Simulation summary

## rhombohedral LiAgPb₂I₆ (lithium silver lead iodide) (#146), at 6 GPa
PBEsol results
remark: without LO-TO splitting
ω_max(Γ): 319 1/cm

## Ga4AlP5 (I-4m2)
PET-OMAD-S (machine-learned potential) results
remark: without LO-TO splitting
ω_max(Γ): 449 1/cm